Computed values

CaGa3Al (I4mm), germanium on the aluminum site, substituted fraction x = 1/9
functional: r²SCAN
cell parameter a: 4.353 Å
c lattice constant: 10.67 Å
doped-site bond distance d_avg, averaged over the 5 nearest neighbours: 2.588 Å
relative change in mean atomic volume: 0.156 %

ordered Hg0.4Zn0.6Se (Cm), gallium on the zinc site (site 1 of 3), substituted fraction x = 1/9
functional: PET-OMat-S (machine-learned potential)
substitution energy E_sub: 0.58 eV